Calculated properties

Mercury on the copper site (site 1 of 2) in enargite Cu3AsS4 (substituted fraction x = 1/12) was studied in optB88-vdW (remark: doubtful: it includes the strain energy of another functional's geometry), where its energy of substitution equals 0.3 eV.
A (111)-oriented surface of Cs2UBr6 (space group Fm-3m, #225) (12.7 Å thin film) was studied in HISS, where its net spin moment equals 0.2 Bohr magnetons per atom.
Within HSE06, the (10-10) surface of Ca2MgAg3 (space group P-3m1) (8.7 Å film) (remark: doubtful) is found to have an average DOS within approximately ±0.2 eV of the Fermi level of 0.491 states/eV per atom.
Within PBEsol+U, a neutral oxygen vacancy defect in BaVAsO6 (space group P312, #149) (27 atoms per supercell) is found to have a calculated gap between the highest occupied and lowest unoccupied levels of 1.183 eV.
Within r²SCAN, Co substituting for Cu in AuCu (space group P-3m1) (1 in 18) is found to have an average DOS within approximately ±0.4 eV of the Fermi level of 0.316 states/eV per atom, an electron spin polarization in an energy window around EF of -3.75 % and a highest spin magnetic moment among all atomic sites of 1.959 μ_B.
Neutral gold on the copper site (next to 1 Au, 1 In and 6 Sn) in Au2Cu3InSn6 (space group R-3, #148) (24-atom host supercell, chemical potentials taken from the elemental phases) was studied in optB86b-vdW (remark: doubtful: it includes the strain energy of another functional's geometry), where its defect formation enthalpy ΔHf equals -0.2 eV.
Within PBEsol+DMFT, molybdenum on the iron site in full-Heusler FeCo2Ga (substituted fraction x = 1/8) is found to have a max. long-lived d moment (PM state) of 2.599 μ_B and a largest instantaneous d-shell magnetic moment of 2.797 μ_B.
A freestanding sheet of IrSnSe4 (space group C2/m, #12) (1 layer thick) was studied in r2SCAN+D3(BJ)-ATM, where its average DOS within approximately ±0.2 eV of the Fermi level equals 0.805 states/eV per atom.
Neutral gallium on the chromium site in La2CrGa6 (space group Fm-3m, #225) (36 atoms per supercell) was studied in PBEsol (remark: not the ground state; doubtful), where its net magnetic moment of the simulation cell (spin only) equals 4.957 μ_B.
W2RuPt (space group I4/mmm, #139) was studied in PBEsol, where its average DOS within approximately ±0.4 eV of the Fermi level equals 0.502 states/eV per atom.
Within SevenNet-0 (machine-learned potential), a neutral As vacancy (4-fold site) in Y2Ni4CuAs3 (space group P-4m2) (30-atom cell, from the pure elements) is found to have a defect formation enthalpy ΔHf of 3.1 eV.
A (010)-oriented surface of HfZr2Rh2NiAl3 (space group Amm2, #38) (6.1 Å thin film) was studied in WC (remark: doubtful: it includes the strain energy of another functional's geometry), where its surface energy γ equals 2.3 J/m^2.
Neutral vanadium on the germanium site (next to 5 Ge, 3 Mo and 2 V) in V2MoGe6 (space group C222, #21) (36-atom host supercell, chemical potentials taken from the elemental phases) was studied in r²SCAN, where its defect formation enthalpy ΔHf equals 0.4 eV.
Hydrogen on the oxygen site (3-fold site) in Mg3V2O8 (space group R-3m, #166) (substituted fraction x = 1/32) was studied in PBEsol, where its energy of substitution equals 4.6 eV.
Within HISS, Hf2Zr2NbS10 (space group P3m1, #156) is found to have an average DOS within approximately ±0.4 eV of the Fermi level of 0.144 states/eV per atom.
Within HISS, Au5Ag2Cu (space group C2/m, #12) is found to have an average DOS within approximately ±0.4 eV of the Fermi level of 0.232 states/eV per atom.
A (10-10)-oriented surface of Sc3Cu3SiGe2 (space group P-62m, #189) (5.6 Å thin film) was studied in HSE06, where its average DOS within approximately ±0.2 eV of the Fermi level equals 0.297 states/eV per atom.
Si3CN4 (space group Pm, #6) was studied in r²SCAN, where its harmonic mean of the directional hole effective masses equals 0.613 m0 and its formation energy referenced to the Pnnm phases of CN and SiN equals 176.0 meV per atom.
Within r²SCAN, Ag3Sn (space group P6_3/mmc, #194) is found to have an E_form of 0.0 eV atom⁻¹. When Ag3Sn (ε, Pmmn) is measured, the formation enthalpy is -16.7 kJ/mol (298 K, nominal composition Ag0.744Sn0.256, tin solution calorimetry).
Within r²SCAN, ordered Sr1.5Ca0.5CuSb (space group P-4m2, #115) is found to have an E_form of -0.6 eV atom⁻¹.
Within r2SCAN+rVV10, a freestanding sheet of ordered Sn0.5Ge0.5Bi2Te4 (space group P2/m, #10) (2 layers thick) is found to have a VBM depth below vacuum of 5.1 eV.
Within r²SCAN, zinc on the platinum site (next to 6 Te) in Pt2Te3 (space group C2/m, #12) (substituted fraction x = 1/12) is found to have an energy of substitution of 1.1 eV.
Antimony on the aluminum site in purple plague (AuAl2) (space group Fm-3m, #225) (substituted fraction x = 1/16) was studied in MS-B86bl, where its energy of substitution equals 1.1 eV.
Within r²SCAN, zinc on the gallium site in ordered CuIn0.5Ga0.5Se2 (space group I-42m, #121) (substituted fraction x = 1/4) is found to have a calculated maximum gap around the Fermi energy of 0.245 eV and a calculated gap between the highest occupied and lowest unoccupied levels of 0.000 eV.
A (001)-oriented surface of LaRhSi2 (space group Cmcm, #63) (6.3 Å thin film) was studied in HSE06, where its average DOS within approximately ±0.2 eV of the Fermi level equals 0.321 states/eV per atom.
Within r²SCAN, a neutral O vacancy in CsRb2IrO4 (space group I-4m2) (32-atom cell, from the pure elements) is found to have a defect formation enthalpy ΔHf of 1.9 eV.
A (010)-oriented surface of VMo3 (space group Immm, #71) (6.5 Å thin film) was studied in PBEsol (remark: doubtful), where its average DOS within approximately ±0.2 eV of the Fermi level equals 1.185 states/eV per atom.
Within HSE06, a neutral gallium vacancy defect (5-fold site) in BaPt2Ga2 (space group P4/nmm, #129) (30 atoms per supercell) is found to have an average DOS within approximately ±0.4 eV of the Fermi level of 0.426 states/eV per atom.
A neutral S vacancy (site 2 of 2) in Sn4S6SeTe (space group R3m) (24-atom cell, from the pure elements) was studied in PET-MAD-S 1.6 (machine-learned potential), where its defect formation enthalpy ΔHf equals 1.7 eV.
CoPt4Cu3 (space group P1, #1) was studied in HSE06, where its net spin moment equals 0.4 Bohr magnetons per atom.
Within MS0, alpha-Sn is found to have an average DOS within approximately ±0.4 eV of the Fermi level of 0.085 states/eV per atom.
Within LDA (VWN), FePd2Cu (space group I4/mmm) is found to have an average DOS within approximately ±0.2 eV of the Fermi level of 0.531 states/eV per atom, an average band velocity magnitude at EF of 4.254 10⁵ m/s, an electron spin polarization in an energy window around EF of -49.54 % and a highest spin magnetic moment among all atomic sites of 3.108 μ_B.